Calculated properties

In5P3Sb2 (11-20) in R3m, no. 160, 6.5 Å film by r2SCAN+D4 => computed minimum direct band gap 0.827 eV